Simulation summary

HfNbN₂ (space group P6̄m2) was studied in r2SCAN meta-GGA, where its enthalpy of formation equals -1.4 eV/atom. Within SevenNet-0+D3(BJ) (machine-learned potential), Sr2NH (space group R-3m) (+1.2% uniaxial strain along [11-20]) is found to have a cell volume per atom of 19 A^3/atom. RuMo (space group P-3m1) (on the lattice of RuIr) was studied in WC, where its density of states N(E) averaged over approximately E_F ± 0.2 eV equals 0.876 states/eV per atom and its Fermi velocity averaged over the Fermi surface equals 4.568 10⁵ m/s. AgCuSn₂ (space group P3m1) was studied in r2SCAN meta-GGA, where its cell volume per atom equals 21 A^3/atom. rock-salt SrSe (space group Fm-3m) was studied in revPBE, where its computed band gap equals 2.4 eV. Experiment gives it an optical gap of 3.73 eV (NaCl type, 300 K, absorption edge). berndtite (tin disulfide) (space group P3̄m1) (-1% biaxial strain in the (0001) plane) was studied in PBEsol on HSE06 bands + SOC, where its direction-averaged μ_e at 300 K equals 73.74 cm² V⁻¹ s⁻¹, its 300 K electron mobility averaged within the strain plane equals 80.20 cm² V⁻¹ s⁻¹, its μ_e,⊥(300 K) along the strain-plane normal equals 60.80 cm² V⁻¹ s⁻¹, its isotropically averaged hole mobility (T = 300 K) equals 12.29 cm² V⁻¹ s⁻¹, its average hole mobility in the strained plane at 300 K equals 7.510 cm² V⁻¹ s⁻¹ and its hole drift mobility perpendicular to the plane of strain (T = 300 K) equals 21.84 cm² V⁻¹ s⁻¹. Experimentally, unstrained SnS2 (P-3m1) has an electron mobility of 50 cm²/(V s) (single crystal). Within DFT (PBEsol), silicon disulfide (SiS₂) (space group P4₁2₁2) is found to have a ρ of 2.381 g/cm^3, an average nearest-neighbor distance ⟨d_NN⟩ of 2.122 Å, a length of lattice vector a of 5.702 Å, a lattice parameter c of 7.914 Å and a mean bond length between the S site and its 2 nearest neighbours of 2.142 Å. Experimentally, SiS2 (Ibam) has a density of 2020 kg/m³, or 2.02 g/cm³ (298 K). Within DFT (PBEsol), PdNiSn2 (space group P-3m1) is found to have a density of states N(E) averaged over approximately E_F ± 0.2 eV of 0.484 states/eV per atom, a Fermi velocity averaged over the Fermi surface of 7.515 10⁵ m/s, a Voigt–Reuss–Hill shear modulus of 43.29 GPa, a Hill Young's modulus E_H of 116.5 GPa, a c11 of 160.6 GPa and a c12 of 112.1 GPa. ordered RbI₀.₇₅Br₀.₂₅ (space group Pm3̄m) was studied in optB88-vdW, where its computed band gap equals 3.8 eV. InMgBi (space group P4/nmm) was studied in DFT (PBEsol), where its cell volume per atom equals 28 A^3/atom. Within PET-OMAD-S (machine-learned potential), silicon (Si) (at 4 GPa) is found to have a Voigt–Reuss–Hill shear modulus of 51.19 GPa, a Hill Young's modulus E_H of 132.0 GPa, a c11 of 153.5 GPa, a c12 of 79.96 GPa, a c44 of 63.90 GPa and an isotropic Poisson ratio (VRH) of 0.289. Measurements on Si (Fd-3m) at ambient pressure find a shear modulus of 65 GPa and a Poisson's ratio of 0.22 (polycrystal, polysilicon). Measurements on Si (cubic, Fd-3m) at ambient pressure find a C11 of 165.8 GPa (298 K), a C12 of 64 GPa (single crystal, 298 K) and a C44 of 79.2 GPa (single crystal, 298 K). Measurements on Si (diamond, Fd-3m) at ambient pressure find a Young's modulus of 160 GPa. Within DFT (PBEsol), CsCl-type LiAg (space group Pm3̄m) is found to have a c44 of 35.93 GPa and an isotropic Poisson ratio (VRH) of 0.374. Within DFT (PBEsol), ordered Hf₀.₂₅Zr₀.₇₅N (space group P4/mmm) is found to have a c33 of 607.3 GPa, a c44 of 125.2 GPa, an isotropic Poisson ratio (VRH) of 0.252, a v_L (polycrystal) of 7.367 km s⁻¹, a polycrystalline shear wave velocity of 4.240 km s⁻¹ and an elastic Debye temperature θ_D of 617.6 K. Within DFT-LDA, zinc silicon nitride (ZnSiN₂) (space group P3m1) (at 4.5 GPa) is found to have a cell volume per atom of 10 A^3/atom. Within DFT (PBE), Ta2VB6 (space group R-3m) is found to have an enthalpy of formation of -0.7 eV/atom. Within DFT (PBEsol), B1 strontium telluride (-0.8% biaxial strain in the (001) plane) is found to have a lowest Γ-point phonon frequency excluding acoustic modes (imaginary reported as negative) of 116.5 cm-1, a κ_l,avg (300 K) of 10.04 W/(m·K), a basal-plane (⊥ c) lattice thermal conductivity at T = 300 K of 10.53 W/(m·K), a lattice thermal conductivity parallel to c (300 K) of 9.056 W/(m·K) and an isotopically pure lattice thermal conductivity κ_pure at 300 K, averaged over x, y and z of 10.35 W/(m·K).